Simulation summary

formula, symmetry, functional, result
LiCaBi, No. 62, DFT-HSE06, magnetic moment 0.00 μB/atom
K2V2HCl5, No. 38, r²SCAN+U+rVV10, largest atomic moment 1.92 μB; magnetisation 0.00 T
YFe4Zn8, I4/mmm, DFT-r2SCAN, formation energy -0.09 eV/atom
CsCrF3, No. 15, r²SCAN+U+rVV10, density 4.33 g/cm³; energy above competing phases 96 meV/atom
NaAgCl3, Cc, HSEsol, calculated least direct gap 1.06 eV; density 3.28 g/cm³
LaCuZnAs2, P3m1, DFT-r2SCAN, density 6.56 g/cm³; energy above competing phases 2 meV/atom; cohesive energy 3.86 eV/atom
Ba4PbBi3O12, No. 148, DFT-r2SCAN, density 7.98 g/cm³; energy above competing phases 6 meV/atom; cohesive energy 4.57 eV/atom; states at Fermi level 0.10 per eV per atom
GdCuZn, No. 44, DFT-PBE, largest atomic moment 7.01 μB; magnetisation 0.01 T; size of the spin polarisation at Fermi level 3 %; lead of parallel spins over the best other order -10 meV per magnetic atom